Computed values

PBEsol run on Ta diffusion along the (21-31) twin boundary in hcp Ru (remark: the same calculation in r2SCAN missed its lab check; may depend on the cell's width) finished: migration barrier of the Ta interstitial or interstitialcy (along [-12-1-3]) = 1.96 eV, migration barrier of the Ta interstitial or interstitialcy (in the plane, perpendicular to [-12-1-3]) = 1.96 eV